Calculated properties

Crystal & Symmetry & System & Method & WF [eV] \\
\hline
(121)-oriented Sc$_{3}$Cu$_{4}$Ge$_{4}$ surface & Immm & terminated by Cu over Ge & r2SCAN & 4.33 \\